Calculated properties

crystal	case	method	remark	result
monoclinic β polymorph of Ga2O3 (C2/m) with Ga-site B doping (site fraction 4.17%, dopant density 1.6×10²¹/cm³)	periodic array of neutral dopants, site beside 4 O, at the undoped r2SCAN lattice, site symmetry m, no spin-orbit coupling	TASK on r²SCAN geometries	not checked against measurements; another form is close in energy, and other methods may prefer it	calculated ⟨E⟩ − E_v of the impurity band in the bandgap 0.16 eV; calculated in-gap impurity band minimum (energy above the VBM) 0.08 eV; calculated top of the impurity band in the band gap, measured from the valence band maximum 0.18 eV; electron filling of the in-gap dopant band 100 %; B-projected weight of the in-gap impurity band 0.0 %; total projected weight of the in-gap impurity states on B's neighbors 59 %
monoclinic β polymorph of Ga2O3 (C2/m) with Ga-site Sb doping (site fraction 4.17%, dopant density 1.6×10²¹/cm³)	periodic array of neutral dopants, site beside 6 O, at the undoped r2SCAN lattice, site symmetry m, no spin-orbit coupling	TASK on r²SCAN geometries	not checked against measurements; another form is close in energy, and other methods may prefer it	calculated ⟨E⟩ − E_v of the impurity band in the bandgap 2.67 eV; calculated in-gap impurity band minimum (energy above the VBM) 2.41 eV; calculated top of the impurity band in the band gap, measured from the valence band maximum 2.74 eV; electron filling of the in-gap dopant band 100 %; Sb-projected weight of the in-gap impurity band 36 %; total projected weight of the in-gap impurity states on Sb's neighbors 53 %
Ge (Fd-3m) with N on 0.463% of the Ge sites (2.0×10²⁰ cm⁻³)	periodic array of neutral dopants, at the undoped r2SCAN lattice, no spin-orbit coupling, conduction band edge taken at L	TASK on r²SCAN geometries	not checked against measurements	calculated ⟨E⟩ − E_v of the impurity band in the bandgap 0.42 eV; calculated in-gap impurity band minimum (energy above the VBM) 0.05 eV; calculated top of the impurity band in the band gap, measured from the valence band maximum 0.50 eV; electron filling of the in-gap dopant band 54 %; N-projected weight of the in-gap impurity band 10 %; total projected weight of the in-gap impurity states on N's neighbors 27 %
tin-doped 4H-SiC (P6_3mc) containing 1.0×10²¹ cm⁻³ of substitutional Sn_C (2.08% of that sublattice)	periodic array of neutral dopants, site beside 4 Si (hexagonal), at the undoped r2SCAN lattice, site symmetry 3m, no spin-orbit coupling	r²SCAN	not checked against measurements; another form is close in energy, and other methods may prefer it; the valence band edge is ill-defined	calculated ⟨E⟩ − E_v of the impurity band in the bandgap 0.62 eV; calculated in-gap impurity band minimum (energy above the VBM) 0.46 eV; calculated top of the impurity band in the band gap, measured from the valence band maximum 0.78 eV; electron filling of the in-gap dopant band 100 %; Sn-projected weight of the in-gap impurity band 32 %; total projected weight of the in-gap impurity states on Sn's neighbors 19 %
SiC (polytype 3C, space group F-43m, dopant Sb, C-site dopant occupancy 3.7%, concentration 1.8×10²¹ cm⁻³)	periodic array of neutral dopants, at the undoped r2SCAN lattice, no spin-orbit coupling	r²SCAN	not checked against measurements; the valence band edge is ill-defined	calculated ⟨E⟩ − E_v of the impurity band in the bandgap 0.36 eV; calculated in-gap impurity band minimum (energy above the VBM) -0.05 eV; calculated top of the impurity band in the band gap, measured from the valence band maximum 0.72 eV; electron filling of the in-gap dopant band 100 %; Sb-projected weight of the in-gap impurity band 33 %; total projected weight of the in-gap impurity states on Sb's neighbors 14 %
R3m InGaZnO4 with 11.1% of the In atoms replaced by Sb (1.4×10²¹ cm⁻³)	crystal with Ga and Zn in separate layers, periodic array of neutral dopants, at the undoped r2SCAN lattice, no spin-orbit coupling	LAK on r²SCAN geometries	not checked against measurements	calculated ⟨E⟩ − E_v of the impurity band in the bandgap 1.63 eV; calculated in-gap impurity band minimum (energy above the VBM) 1.18 eV; calculated top of the impurity band in the band gap, measured from the valence band maximum 1.73 eV; electron filling of the in-gap dopant band 100 %; Sb-projected weight of the in-gap impurity band 32 %; total projected weight of the in-gap impurity states on Sb's neighbors 51 %
tellurium-doped 4H-SiC (P6_3mc) containing 1.0×10²¹ cm⁻³ of substitutional Te_Si (2.08% of that sublattice)	periodic array of neutral dopants, site beside 4 C (hexagonal), at the undoped r2SCAN lattice, site symmetry 3m, no spin-orbit coupling	LAK on r²SCAN geometries	not checked against measurements; another form is close in energy, and other methods may prefer it	calculated ⟨E⟩ − E_v of the impurity band in the bandgap 2.02 eV; calculated in-gap impurity band minimum (energy above the VBM) 1.76 eV; calculated top of the impurity band in the band gap, measured from the valence band maximum 2.09 eV; electron filling of the in-gap dopant band 100 %; Te-projected weight of the in-gap impurity band 33 %; total projected weight of the in-gap impurity states on Te's neighbors 33 %
antimony-doped 4H-SiC (P6_3mc) with [Sb_C] = 7.6×10²⁰ cm⁻³ (1.56% of that sublattice)	periodic array of neutral dopants, site beside 4 Si (hexagonal), at the undoped r2SCAN lattice, site symmetry 3m, no spin-orbit coupling	LAK on r²SCAN geometries	not checked against measurements; another form is close in energy, and other methods may prefer it; the valence band edge is ill-defined	calculated ⟨E⟩ − E_v of the impurity band in the bandgap 0.24 eV; calculated in-gap impurity band minimum (energy above the VBM) 0.14 eV; calculated top of the impurity band in the band gap, measured from the valence band maximum 0.37 eV; electron filling of the in-gap dopant band 100 %; Sb-projected weight of the in-gap impurity band 27 %; total projected weight of the in-gap impurity states on Sb's neighbors 11 %
GaAs (F-43m) with 6.25% of the As atoms replaced by O (1.4×10²¹ cm⁻³)	periodic array of neutral dopants, at the undoped r2SCAN lattice, no spin-orbit coupling	r²SCAN	not checked against measurements; its carriers are neither clearly free nor bound	calculated ⟨E⟩ − E_v of the impurity band in the bandgap 0.94 eV; calculated in-gap impurity band minimum (energy above the VBM) 0.00 eV; calculated top of the impurity band in the band gap, measured from the valence band maximum 1.17 eV; electron filling of the in-gap dopant band 50 %; O-projected weight of the in-gap impurity band 8 %; total projected weight of the in-gap impurity states on O's neighbors 35 %
InGaZnO4:Sb (R3m) at a doping concentration of 4.9×10²⁰ cm⁻³ (4% of Ga replaced)	crystal with Ga and Zn in separate layers, periodic array of neutral dopants, at the undoped r2SCAN lattice, no spin-orbit coupling	TASK on r²SCAN geometries	not checked against measurements	calculated ⟨E⟩ − E_v of the impurity band in the bandgap 1.96 eV; calculated in-gap impurity band minimum (energy above the VBM) 1.83 eV; calculated top of the impurity band in the band gap, measured from the valence band maximum 2.00 eV; electron filling of the in-gap dopant band 100 %; Sb-projected weight of the in-gap impurity band 32 %; total projected weight of the in-gap impurity states on Sb's neighbors 48 %